Within GGA-PBEsol, Ta2NbW5 [Pmm2, no. 25] is found to have a mean density of states in a window of roughly ±0.4 eV centred on EF of 0.789 states/eV per atom.

Within HSE, Fe9Al7In5 [P1, no. 1] is found to have a mean density of states in a window of roughly ±0.4 eV centred on EF of 0.241 states/eV per atom, an electron spin polarization in an energy window around EF of -19.86 % and a highest spin magnetic moment among all atomic sites of 2.817 Bohr magnetons.

SiGe [R3, no. 146] was studied in GGA-PBEsol, where its mean density of states in a window of roughly ±0.4 eV centred on EF equals 0.203 states/eV per atom.

Within HSEsol, a Mg_Ag center in ScAgZn2 [F-43m, no. 216] (site fraction 1/8) is found to have a mean density of states in a window of roughly ±0.4 eV centred on EF of 0.308 states/eV per atom.

Nb2W8Mo [C2/m, no. 12] was studied in TM, where its mean density of states in a window of roughly ±0.4 eV centred on EF equals 0.414 states/eV per atom.

A Hf_Nb center (site 1 of 2) in NbSe2 [P6_3/mmc, no. 194] (site fraction 1/12) was studied in LDA, where its mean density of states in a window of roughly ±0.4 eV centred on EF equals 0.610 states/eV per atom.

Within GGA-PBEsol, YLuAu6 [Pmm2] is found to have a mean density of states in a window of roughly ±0.4 eV centred on EF of 0.350 states/eV per atom, an arithmetic mean of the Voigt and Reuss shear moduli of 37.11 GPa, a modulus of elasticity (Hill average) of 101.6 GPa, a maximum zone-centre vibrational frequency of the computational cell of 173.8 cm^-1, a mixing energy relative to YAu3 and LuAu3 in the Pmmn structure of 1.291 meV per atom and an isotropic Poisson ratio (VRH) of 0.369.

A neutral Zn vacancy (5-fold site) in CaZn2Sn2 [P4/nmm] (30-atom cell) was studied in HSE, where its mean density of states in a window of roughly ±0.4 eV centred on EF equals 0.219 states/eV per atom.

Within r²SCAN+D3(BJ)-ATM, a neutral V_Zn center in Cu4ZnAl3 [Pmma, no. 51] (calculated in a cell of 32 atoms) is found to have a mean density of states in a window of roughly ±0.4 eV centred on EF of 0.195 states/eV per atom.

A Zn_Mg center (site 3 of 3) in Mg5Y3 [Cmmm, no. 65] (site fraction 1/20) was studied in r²SCAN, where its mean density of states in a window of roughly ±0.4 eV centred on EF equals 0.743 states/eV per atom.

Within r²SCAN, SmRhSi3 [I4mm, no. 107] is found to have a mean density of states in a window of roughly ±0.4 eV centred on EF of 1.120 states/eV per atom and an electron spin polarization in an energy window around EF of 73.97 %.

Fe4Co6NiPd5 [P-1] was studied in HSE, where its mean density of states in a window of roughly ±0.4 eV centred on EF equals 0.316 states/eV per atom, its electron spin polarization in an energy window around EF equals -27.99 % and its highest spin magnetic moment among all atomic sites equals 3.256 Bohr magnetons.